Calculated properties

* a-HfO2 (6.7 F/nm²), F atom (bonded to Hf of the surface; one of 2 alike) of reacted NF3 (split into NO (with O from the slab, with no bond to the surface) and 3 × F (on Hf)), adsorbed at an areal density of 0.84/nm²: r2SCAN+rVV10 (remark: one small patch, and a learned potential made the glass; the surface is metastable, as it has a lower form; other products may be lower) adsorbate–surface F–Hf bond length 2.03 angstrom, vertical distance above the highest heavy atom of the adsorbate-free surface -1.4 angstrom